Computed values

HgCdZn2Te4 [P-42m] by PET-OMat-S (machine-learned potential) -> energy of formation -0.38 eV/atom
CsLaMoO5 [P4/nmm], at 3 GPa by PBEsol -> calculated band gap 3.08 eV
cubic perovskite TaNaO3, +2% biaxial strain in the (001) plane by PBEsol (remark: doubtful) -> hole mass (harmonic mean over directions) 1.642 m_e
TaAs2 [I4/mmm] by SCAN (remark: doubtful: it includes the strain energy of another functional's geometry) -> energy of formation -0.25 eV/atom